Computed values

crystal & symmetry & method & bulk modulus [GPa] \\
\hline
Sr2ZrNbO6 & P4/m & MACE-MPA-0 (machine-learned potential) & 146 \\
Al3In & Pm-3m & PBE+SOC & 59 \\